rev-vdW-DF2 gives Ti(cyclo[CCHCHCHCH])(N(CH3)2)3 adsorbed on Si-terminated C49-TiSi2(021) (axes a < c < b) a closest Ti(ads)–Si(surf) contact of 3.10 Å, a closest N(ads)–Si(surf) contact of 1.92 Å, a closest C(ads)–Si(surf) contact of 1.94 Å, a closest C(ads)–Ti(surf) contact of 2.56 Å, a longest intra-adsorbate Ti-N bond length of 2.22 Å and a longest intra-adsorbate C-N bond length of 1.48 Å.